DFT results

compound, case, functional, remark, initial-state O 1s binding-energy shift (relative to its element's mean in the defect-free film) [eV], initial-state O 1s binding-energy shift (relative to the same atom without the defect) [eV]
amorphous InGaZnO4 (a-InGaZnO4), "O atom (bonded to 2 Ga and 1 Zn; 2.00 Å from the defect) at an O vacancy (charge +2; the missing O was bonded to 2 Ga and 1 Zn; nearest metals Ga at 1.6 Å, Zn at 1.9 Å, Zn at 2.5 Å, Ga at 2.8 Å and Zn at 3.1 Å)", r²SCAN, "not checked against measurements; a learned potential made the glass; includes a lasting rearrangement of the glass; without the cell's charged background, about 0.2 eV higher per unit of positive charge; with the core hole its sign may differ", 0.57, 1.17